Simulation summary

* CrFeMn2Sc2 (C2/m, No. 12): PBEsol (remark: doubtful) cell volume per atom 13.6 Å^3/atom
* zinc blende cadmium monosulfide, +1% uniaxial strain along [001]: Stillinger-Weber (force field) strain energy E_s 0.685 meV atom⁻¹, uniaxial stress (tension positive) 0.885 GPa
* MoRu5 (P-62m, No. 189): PBEsol phonon resistivity ρ_ph perpendicular to c at T = 300 K 14.03 micro-ohm cm, phonon resistivity ρ_ph parallel to c at T = 300 K 14.74 micro-ohm cm, total EPC strength λ 0.447, electron mean free path at 300 K 6.032 nm
* HfReSi (P-62m, No. 189), on the lattice of TaReSi: r2SCAN phonon resistivity ρ_ph perpendicular to c at T = 300 K 65.42 micro-ohm cm, phonon resistivity ρ_ph parallel to c at T = 300 K 19.88 micro-ohm cm, total EPC strength λ 0.194, electron mean free path at 300 K 9.915 nm
* GaAl2N3 (P3m1): MACE-MPA-0 (machine-learned potential) cell volume per atom 11.0 Å^3/atom
* zinc blende scandium(III) nitride: AM05 frequency of the highest optical mode at Γ in the computed cell 608.6 cm-1
* Cd2Hg2Se3Te (Pm, No. 6): Stillinger-Weber (force field) (remark: without LO-TO splitting) top zone-centre optical mode 239 cm-1
* InLaSe3 (P2_1/m, No. 11): r2SCAN calculated smallest direct gap 1.538 eV